1. triclinic WO3, oxygen-site chlorine (Cl_O), 2i site at (0.22, 0.03, 1.01): hybrid DFT (HSE06) (remark: further charges may be stable) (1+/0) CTL above the VBM 2.97 eV, (1+/0) CTL below the CBM 0.00 eV
2. WMoO4 in P-1: DFT (r2SCAN) formation energy per atom -2.1 eV atom⁻¹
3. SrGaAlS4 in P4/nbm, gallium-site iron (Fe_Ga): r2SCAN with HSE06 band edges PL band width W(300 K) for hole capture by the -1 state 0.39 eV
4. takedaite (Ca3(BO3)2), calcium-site lanthanum (La_Ca), in the growth limit that most favours this defect: r2SCAN with HSE06 band edges (remark: further charges may be stable) formation energy E_f of the defect with charge +1 for a Fermi level at the top of the valence band -3.71 eV